Computed values

Within HSEsol, Ga2AlN2Sb (space group P63mc) is found to have a calculated band gap of 0.0 eV.

Within MVS, Gd2InO2 (space group I4/mmm) is found to have a density of states within about 0.2 eV of the Fermi level of 0.390 states/eV per atom, a spin polarisation near the Fermi level of 61.10 % and a largest spin moment on one atom of 6.728 μB.

ordered Cs0.75Na0.25S (space group Immm) was studied in SevenNet-l3i5 (machine-learned potential), where its shear modulus (Hill average) equals 7.86 GPa, its Young's modulus (Hill average) equals 19.77 GPa, its Poisson's ratio (Hill average) equals 0.257, its longitudinal speed of sound in a polycrystal equals 2.788 km/s, its transverse speed of sound in a polycrystal equals 1.594 km/s and its elastic Debye temperature equals 158.4 K.

HfSi4C5 (space group R3m) was studied in DFT-r2SCAN, where its formation energy equals -0.2 eV per atom.